Simulation summary

We ran optB86b-vdW on the (061) surface of PbBi (space group Cmcm) and found that its specific surface energy is 0.46 J m⁻².
We ran RPBE on CuInS2 (010) (space group Pna21) and found that its RPBE ΔE_ads(*H) is 0.42 eV.
We ran r2SCANh on AgBiCu23As7S32 (space group Cm) and found that its calculated electronic band gap is 0.36 eV.
When MgCd2BeS4 (space group I-4) is calculated with HSE06, the calculated electronic band gap is 3.37 eV.
When BaSrPt2O6 (space group P21/c) is calculated with HSE06, the calculated min. direct gap is 3.74 eV.
We ran r2SCAN on Mn4Pd9In3 (space group I4/mmm) and found that its largest atomic magnetic moment is 4.25 μB, its volume magnetization μ0M is 0.00 T, its Fermi-level spin polarization magnitude is 0.00 % and its ferromagnetic stabilization energy relative to the lowest competing magnetic order is -14.2 meV per magnetic atom.
When NaNbTe2 (space group P63/mmc) is calculated with r2SCAN+rVV10, the net magnetization is 0.00 μB/atom.
When BaTa5Ru4 (space group P4/nmm) is calculated with r2SCAN, the formation enthalpy is -0.23 eV/atom.